Simulation summary

Y in place of Hf in a stack of (010) monoclinic HfO₂ between (110) Mo electrodes, distance to the outermost electrode plane 2.6 Å, interface 1, neighbours: 1 Mo, 5 O, sheet density 9.4×10¹³ cm⁻² / LAK (remark: one site in one model) / number of electrons donated to the metal gate by the defect, Bader partitioning: -0.24 / Bader effective charge of the Y atom (negative = electrons gained): 2.10 e